Simulation summary

At the HSE06 level, the complex formed by a Ge dopant on an Al site and a Zr dopant on an Al site in 2H-AlN (charge -1, spin 1/2, about Cs symmetry, nucleus: N with 3 Al at 1.86 to 1.90 Å and 1 Ge at 2.00 Å, 2.95 Å from the atom with the most spin) shows a net p spin on the atom (in its PAW sphere) of 0.011 electrons. According to HSE06, the complex formed by a N dopant on an O site and a Ta dopant on a Hf site in ordered Hf<sub>0.5</sub>Zr<sub>0.5</sub>O<sub>2</sub> in Pc (polar orthorhombic phase, Hf and Zr in alternate (001) planes, charge +1, spin 1/2, on the O site with 2 Hf and 1 Zr at a mean 2.11 Å, about C1 symmetry, nucleus: O with 1 Ta at 2.15 Å, 2 Zr at 2.17 to 2.31 Å, 1 Hf at 2.18 Å and 1 O at 2.46 Å, 2.63 Å from the atom with the most spin) (remark: this charge is never the stable one) has a net p spin on the atom (in its PAW sphere) of 0.037 electrons. According to HSE06, the complex formed by a N dopant on an O site and an In-site vacancy in monoclinic InGaZnO<sub>4</sub> in P2/m (Ga and Zn ordered in rows, charge +1, spin 1/2, on the In site with 6 O at a mean 2.19 Å and the O site with 1 Ga and 3 In at a mean 2.15 Å, about C1 symmetry, nucleus: O with 1 N at 1.38 Å, 1 Ga at 2.11 Å and 2 In at 2.42 to 2.44 Å, 1.38 Å from the atom with the most spin) has a net p spin on the atom (in its PAW sphere) of 0.072 electrons. At the HSE06 level, the complex formed by a C dopant on an O site and a Mg dopant on a Hf site in orthorhombic HfO<sub>2</sub> in Pca2<sub>1</sub> (charge +1, spin 1/2, on the O site with 3 Hf at a mean 2.10 Å, about C1 symmetry, nucleus: O with 4 Hf at 2.09 to 2.29 Å, 2.59 Å from the atom with the most spin) (remark: the electron may be partly the host's own) shows a net p spin on the atom (in its PAW sphere) of 0.013 electrons. At the HSE06 level, the complex formed by a Be dopant on a Ga site and a Ga-site vacancy in monoclinic Ga<sub>2</sub>O<sub>3</sub> (charge -1, spin 1/2, on the Ga site with 4 O at a mean 1.84 Å and the Ga site with 6 O at a mean 2.00 Å, about C1 symmetry, nucleus: O with 1 O at 1.30 Å and 1 Ga at 2.20 Å, with the most spin) (remark: this charge is never the stable one; the ground state is unsure) shows a net p spin on the atom (in its PAW sphere) of 0.425 electrons. According to HSE06, the complex formed by a F dopant on an O site and an Y dopant on a Hf site in tetragonal HfSiO<sub>4</sub> in I4<sub>1</sub>/amd (charge -1, spin 1/2, about Cs symmetry, nucleus: O with 1 Si at 1.63 Å and 2 Hf at 2.10 to 2.16 Å, 1.63 Å from the atom with the most spin) (remark: this charge is never the stable one) has a net p spin on the atom (in its PAW sphere) of 0.042 electrons. According to HSE06, the complex formed by a C dopant on an Al site and an Al-site vacancy in corundum (Al<sub>2</sub>O<sub>3</sub>) (charge +2, spin 2, about C1 symmetry, nucleus: O with 3 Al at 1.87 to 1.94 Å, 9.35 Å from the atom with the most spin, mean of 2 alike) (remark: the ground state is unsure) has a net p spin on the atom (in its PAW sphere) of 0.636 electrons. According to HSE06, F on O's site next to Ga on Zr's site in monoclinic ZrO2 in P21/c (charge +1, spin 1/2, on the O site with 3 Zr at a mean 2.09 Å, about C1 symmetry, nucleus: O with 1 Ga at 1.90 Å and 2 Zr at 2.10 to 2.15 Å, 2.67 Å from the atom with the most spin) (remark: a lower, rearranged state exists) has a net p spin on the atom (in its PAW sphere) of 0.027 electrons.